Simulation summary

p(2×1)-O/Mo(110) (0.5 ML, threefold hollow), surface O atom (bonded to 3 Mo, and to Ga of the adsorbate; 0.2 Å above the adsorbate-free surface's top heavy atom; one of 2 alike) beside reacted GaMe3 (split into C2H6Ga (on O) and CH3 (on Mo)), at a coverage of 0.89/nm²; r2SCAN+rVV10 (remark: other products may be lower); shortest bond length O-Mo: 2.08 Å; longest bond length O-Mo: 2.18 Å; bond length O-Ga (to the adsorbate): 2.02 Å